| Crystal | Symmetry | Case | Method | Remark | Result |
|---|---|---|---|---|---|
| aluminium nitride | - | vacant aluminum site neighboring substitutional germanium on the aluminum site, charge 0, spin 1, about C1 symmetry, nucleus: Al with 4 N at 1.87 to 1.90 Å, 3.17 Å from the atom with the most spin | HSE | - | ²⁷Al quadrupolar coupling constant 3.92 MHz; nuclear quadrupole coupling asymmetry η 0.14; net spin within the atom's Voronoi cell 0.000 electrons; s contribution to the site's PAW-sphere spin magnetisation -0.003 electrons; PAW-sphere p spin population of the atom -0.005 electrons; d-projected spin magnetization within the atom's PAW sphere 0.004 electrons |
| alpha-aluminium oxide | R$\bar{3}$c | substitutional germanium on the aluminum site neighboring substitutional carbon on the oxygen site, charge +1, spin 1, about C1 symmetry, nucleus: Al with 5 O at 1.82 to 2.04 Å and 1 C at 2.11 Å, 2.11 Å from the atom with the most spin | DD-PBE0 on HSE06 geometries | - | ²⁷Al quadrupolar coupling constant -4.05 MHz; net spin within the atom's Voronoi cell 0.039 electrons |
| monoclinic zirconium oxide | P2$_1$/c | hydrogen interstitial defect neighboring substitutional aluminum on the zirconium site, charge +1, spin 1/2, about C1 symmetry, nucleus: Al with 6 O at 1.88 to 2.17 Å, part of the defect, 2.95 Å from the atom with the most spin | HSE | a lower, rearranged state exists | ²⁷Al quadrupolar coupling constant 6.95 MHz; nuclear quadrupole coupling asymmetry η 0.24; net spin within the atom's Voronoi cell -0.003 electrons; PAW-sphere p spin population of the atom -0.001 electrons; d-projected spin magnetization within the atom's PAW sphere -0.001 electrons |
| α-quartz germanium oxide | P3$_1$21 | substitutional fluorine on the oxygen site neighboring substitutional aluminum on the germanium site, charge +1, spin 1/2, about C1 symmetry, nucleus: Al with 3 O at 1.68 to 1.82 Å and 1 F at 1.77 Å, part of the defect, 1.82 Å from the atom with the most spin | DD-PBE0 on HSE06 geometries | HSE06, which gave the structure, may spread the hole too far | ²⁷Al quadrupolar coupling constant -19.4 MHz; net spin within the atom's Voronoi cell -0.011 electrons |